First-principles data

r2SCAN with semicore states predicts that a Zn atom (bonded to 4 O at 1.87 to 2.23 Å) in amorphous InGaZnO₄ with a low mass density of 5.24 g cm⁻³ (defect-free, melt-quenched sample 7) (remark: such values missed their lab check; a learned potential made the glass) has a C_Q (e²qQ/h) of ⁶⁷Zn of -32.5 MHz.